Computed values

amorphous Al2O3/amorphous InGaZn4O7 heterostructure, Zn atom (bonded to 5 O at 1.89 to 2.29 Å; 0.4 Å into the amorphous InGaZn4O7 from the interface) in a stack by r2SCAN ΔSCF on HSE06 geometries (remark: atoms' shifts narrowly missed their lab check; one small model of the interface) => Zn 2p chemical shift from the average binding energy in the bulk-like region of the amorphous InGaZn4O7 0.41 eV
a single Cu adatom on Ta(110) with Mo in a quarter of its top layer by DFT (PBEsol) (remark: not checked against measurements; the added element's arrangement is assumed) => lowest hopping diffusion barrier 0.448 eV